{"compound": "(100) Ge1 Mg1 O3 surface", "space_group": "#12", "system": "21.3-Å-thick slab", "method": "GGA-PBEsol", "ionization potential [eV]": 6.6}
{"compound": "Ga5P2As3", "space_group": "Cm", "system": "(010) surface, 5.9 Å film", "method": "HSE06@PBE", "ionization potential [eV]": 5.5}